Compound & Space group & Case & Functional & Remark & Result \\
\hline
the gas-phase reaction SnH2(PMe3) → SnH2 + PMe3 & - & - & a collision-limit estimate on CCSD(T)//PBE0-D3(BJ) & not checked against measurements & upper limit of log10 k∞ (k∞ in s⁻¹) at 200 °C 4.7; upper limit of log10 k∞ (k∞ in s⁻¹) at 300 °C 6.8; upper limit of log10 k∞ (k∞ in s⁻¹) at 400 °C 8.3 \\
clean (110) surface of RuAl & - & Cl atom (in Cl3MoO; bonded to Mo, and to Ru of the surface) of reacted MoOCl4 (split into Cl3MoO (on Al and Ru) and Cl (on Al and Ru)), adsorbate coverage of 1.00 per nm² & PBEsol ΔSCF on r2SCAN+rVV10 geometries & not checked against measurements; other products may be lower & Cl 2p3/2 XPS chemical shift referenced to Cl bonded to Mo in the free MoOCl4 molecule after addition of the adsorbate-free surface's work function -2.09 eV \\
clean (110) surface of tungsten & - & Mo(CO)6 adsorbed on a full inhibitor layer of thiophene (bound by thiophene → C4H4S*; 2.7 per nm²), less one molecule per cell,, A = 1.48 nm² per cell & transition-state theory on optB88-vdW//r2SCAN+rVV10 & not checked against measurements; with estimated vibrations & activation energy of non-dissociative desorption at 250 °C (Arrhenius) 0.56 eV; base-10 logarithm of the rate constant for desorption of the intact molecule in s⁻¹ at 150 °C 9.7; base-10 logarithm of the rate constant for desorption of the intact molecule in s⁻¹ at 250 °C 11.0; base-10 logarithm of the rate constant for desorption of the intact molecule in s⁻¹ at 350 °C 11.9 \\
Hf0.5Zr0.5O2, polar orthorhombic Pca21 structure, O sublattice 3.12% vacant with no charge compensation & - & (111) film, biaxial strain ε = +2%, one quasi-random cation arrangement in a Hf16Zr16O62 cell & r2SCAN+rVV10 & - & mass density 8.063 g cm⁻³; effective polar phonon frequency ω_eff 293 cm-1 \\
NiAl & Pm-3m, No. 221 & Pt diffusion via vacancies, on the Ni sublattice, in a pair with one Ni vacancy & PBEsol on r2SCAN geometries & the same calculation in r2SCAN missed its lab check & extrinsic diffusion activation energy (fixed vacancy concentration) 2.83 eV \\
clean (100) surface of MgO & - & surface O atom (bonded to 4 Mg, and to Ti of the adsorbate; 0.5 Å above the adsorbate-free surface's top heavy atom) beside intact adsorbed TiCl4, adsorbate coverage of 0.71 per nm² & PBEsol ΔSCF on r2SCAN+rVV10 geometries & its lab check passed, but had no case like this; a bond of the surface opens & O 1s XPS binding energy referred to the vacuum level of the surface before adsorption and calibrated to a single measured peak 535.94 eV; O 1s core-level shift with respect to the substrate line 1.90 eV \\
gas-phase reaction AlCl2(OSiMe3) → AlCl2 + OSiMe3 & - & - & PBE0-D3(BJ) & - & Al-L bond length in the reactant (L = leaving ligand, bound through O) 1.658 Å; total Wiberg-Mayer bond order to the leaving ligand 0.81; k_rel (relaxed force constant) of the bond undergoing dissociation 466 N/m; net Bader charge on the leaving group in the reactant -0.83 e; bond snapping energy (electronic, unrelaxed fragments) 540 kJ/mol \\
polar orthorhombic (Pca21) ZrO2 with Lu on 6.25% of the cation sites and compensating vacancies on 1.56% of the O sites & - & (001) film at -2% biaxial strain, one quasi-random Zr30Lu2O63 cell & r2SCAN+rVV10 & - & average transverse effective charge Z*_T of Lu 3.88 e; average transverse effective charge Z*_T of Zr 5.35 e; average transverse effective charge Z*_T of O -2.67 e \\
bare Al(111) & - & O atom (in Cl2MoO2; bonded to Mo, and to 3 Al of the surface; one of 2 alike) of reacted MoO2Cl2 (split into ClMo (on Al), 2 × O (on Al) and Cl (on Al)), coverage 0.91 per nm² & PBEsol ΔSCF on r2SCAN+rVV10 geometries & its lab check passed, but had no case like this; other products may be lower & O 1s XPS peak position on a Fermi-referenced binding-energy scale calibrated with one measured line 531.36 eV \\
vacant O site near the boundary between non-crystalline SiO2 and non-crystalline InGaZnO4 & - & 0.1 Å into the amorphous SiO2 from interface 2, total charge +2, reaction: H in the O vacancy + H on a nearby anion → the vacancy + H2 & HSE & one path at one site in one model; the end was held apart, and is no minimum; a doubtful saddle; no saddle lies above both ends; not checked against measurements & activation energy for the reverse reaction, E_a,r 0.00 eV \\
reaction Ir(hfac)(CO)2* + O* → Ir(CO)2* + CF3C(O)2CHC(CF3)O* on Ir(211) & - & hfac: hexafluoroacetylacetonate & optB88-vdW//rev-vdW-DF2 & the same calculation in rev-vdW-DF2 missed its lab check; the path may rise further; only an estimate, as no saddle converged & barrier height from the separately adsorbed reactants 1.70 eV \\
amorphous SiO2 surface with 4.1 OH groups per nm² & - & band of the O-H stretch of hydrogen-bonded OH bonded to Si (one mode per cell) at the reacting site before the step O-H* + O-HfCl3* → (O)2HfCl2* + HCl (earlier: HfCl4 binds at O-H and loses Cl as HCl), in-plane cell area of 1.5 nm² & GGA-PBEsol & not checked against measurements; one small patch, and a learned potential made the glass & IR intensity per cell with the field normal to the surface 37 km/mol \\
substitutional F at the O site in amorphous In2O3 & - & site: O, original bonds: In 2.09/2.14/2.21/2.27 Å, Fermi level: CBM, reference states: ½F2 and ½O2 & DD-PBE0 & a learned potential made the glass; not checked against measurements; one site in one model & energy required to form the defect in charge state +1 -1.28 eV \\
amorphous InGaZnO4 (cooled at 270 K/ps) & - & O atom (bonded to 3 Ga; 2.98 Å from the defect) at an O vacancy holding one H (charge -1; as H on metal; the missing O was bonded to 1 In, 1 Ga and 2 Zn; nearest metals Ga at 1.9 Å, In at 2.2 Å, Zn at 2.2 Å, Zn at 2.7 Å and Zn at 3.6 Å) & r²SCAN & not checked against measurements; a learned potential made the glass; it may ionize in a larger cell; metals trap two of the electrons, and in HSE06 such forms are almost never as stable as charge +1; without the cell's charged background, about 0.2 eV higher per unit of positive charge; with the core hole its sign may differ & initial-state oxygen 1s core-electron binding energy minus its mean value in the film without defects -0.03 eV; O 1s BE shift (initial state only, same atom, defective minus pristine) -0.11 eV \\
Cl⁻ formation from gaseous BCl3(PH3) by electron-induced ion-pair dissociation, leaving BCl2(PH3)⁺ & - & - & B2GP-PLYP-D3(BJ)//ωB97X-D3(BJ) & not checked against measurements & thermochemical threshold at 0 K 6.97 eV \\
amorphous indium gallium zinc oxide with an atomic ratio of In:Ga:Zn = 1:1:4 & - & O atom (bonded to 1 In, 1 Ga and 2 Zn; 3.32 Å from the defect) at interstitial H (charge -1; as a hydroxyl; nearest metals Ga at 2.5 Å, Zn at 2.7 Å, In at 2.8 Å, Ga at 3.4 Å and Zn at 3.6 Å) & HSE06 on r2SCAN geometries & such values missed their lab check; a learned potential made the glass; metals trap two of the electrons, and in HSE06 such forms are almost never as stable as charge +1; includes a lasting rearrangement of the glass & ¹⁷O quadrupolar coupling constant C_Q -2.26 MHz \\
OH-covered Cu2O(100) (5.6 bridging OH per nm²), a model for native Cu oxide & - & reaction O-H* + CoCp(CO)2 → O-Co(CO)2* + CpH (CoCp(CO)2 = dicarbonyl(cyclopentadienyl)cobalt), A = 1.43 nm² per cell & r2SCAN+rVV10 & this method missed its lab check on barriers; its electronic state is in doubt & barrier height measured from the adsorbed state 1.53 eV; transition-state energy relative to the separated reactants 0.74 eV \\
ZrNiGa & P-62m, No. 189 & - & r2SCAN with spin–orbit coupling & not checked against measurements; the lattice has imaginary phonons at 295 K in one or more functionals & spin-summed Fermi surface area 12.2 Å⁻²; average Fermi velocity 4.24 ×10⁵ m/s; Fermi-level DOS per atom 0.285 states/(eV atom) \\
wurtzite AlN & P63mc, No. 186 & interstitial Al, charge +2, spin 1/2, about C3v symmetry, nucleus: N with 4 Al at 1.88 to 1.90 Å, 4.72 Å from the atom with the most spin, mean of 3 alike & DD-PBE0 on HSE06 geometries & this charge is never the stable one; rough, as it's sensitive to the k-mesh & isotropic part of the nitrogen-14 hyperfine tensor 3.07 MHz; ¹⁴N anisotropic hyperfine constant b (A∥ = a + 2b) 0.14 MHz \\
reaction Ru(EtCp)2* → Ru(EtCp)* + (EtCp)* on Ru(10-11) & - & - & harmonic transition-state theory on RPBE//rev-vdW-DF2 & the saddle is mainly another motion than the bond's breaking & base-10 logarithm of the per-site reverse rate constant in s⁻¹ at 300 °C and unit coverages -18.5; log10 of the reaction probability per incident gas molecule at 300 °C -21.0 \\
gaseous PbS & - & name: lead monosulfide & ωB97X-D3(BJ) & - & Hirshfeld partial charge on lead 0.41 e; Hirshfeld partial charge on sulfur -0.41 e \\
Ag_Si substitutional defect at the (112) symmetric [1-10]-tilt grain boundary in C11b MoSi2 & - & 1 solute atom per 0.82 nm² & GGA-PBEsol & not checked against measurements; a lower, rearranged form isn't counted & free-surface minus interface segregation energy per solute atom (Rice-Wang, negative = embrittling), with the most stable site on either fracture surface -0.88 eV \\
gas-phase WOCl4(OH2) fragmenting into WCl4(OH2) and atomic oxygen & - & - & B2GP-PLYP-D3(BJ)//ωB97X-D3(BJ) & not checked against measurements & bond dissociation energy (BDE) at 0 K 6.32 eV \\
amorphous In-Ga-Zn oxide (In:Ga:Zn = 2:1:2) & - & O atom (bonded to 1 In, 1 Ga and 1 Zn; 2.80 Å from the defect) at interstitial H (charge -1; as a hydroxyl; nearest metals Zn at 2.5 Å, In at 2.7 Å, Ga at 2.7 Å, Ga at 2.9 Å and Ga at 3.0 Å) & HSE06 on r2SCAN geometries & such values missed their lab check; a learned potential made the glass; it may ionize in a larger cell; metals trap two of the electrons, and in HSE06 such forms are almost never as stable as charge +1; includes a lasting rearrangement of the glass & ¹⁷O quadrupolar coupling constant C_Q 4.15 MHz \\